Simulation summary

Within r2SCAN, with faces that a learned potential relaxed and DFT didn't, Zr3O (R-3c) is found to have a formation energy of a 5 nm particle, from slabs that a learned potential relaxed and DFT didn't of -1.226 eV per atom.